First-principles data

L12 Pt3Mn
functional: r²SCAN
magnetization M: 1.2 μ_B/atom
experimental value: saturation moment per atom 1.01 μB (Cu3Au type, 0 K, ordered state)